Calculations on a Zn atom (bonded to 5 O; to 4 O without the defect; 2.60 Å from the defect) at an O vacancy holding one H (charge +1; as H on metal; the missing O was bonded to 1 In, 1 Ga and 2 Zn; nearest metals Ga at 1.9 Å, In at 2.3 Å, Zn at 2.6 Å, Zn at 3.1 Å and In at 3.6 Å) in am-InGaZnO₄ with LAK on r2SCAN geometries (remark: such values missed their lab check; a learned potential made the glass; includes a lasting rearrangement of the glass; the sign means little, as η is near 1) yield a ⁶⁷Zn C_Q of -30.7 MHz.